DFT results

compound	space group	system	functional	remark	result
iridium	Fm-3m	scandium replacing iridium at the pure edge (1/2)⟨110⟩ dislocation, slip vector 1/2⟨110⟩ on (111), line sense along ⟨112⟩, one defect per 9.4 Å of dislocation length	RPBE on PBEsol geometries	the same calculation in r2SCAN missed its lab check in other metals	defect–dislocation binding energy, positive for attraction 0.94 eV
pair of neutral Cr and Ge atoms in vacuum	-	lowest-energy state found, μ > 0 for Ge(δ+) polarity	scalar-relativistic r²SCAN	-	dipole moment at R = 2 Å -2.63 D; dipole moment at R = 2.2 Å -2.68 D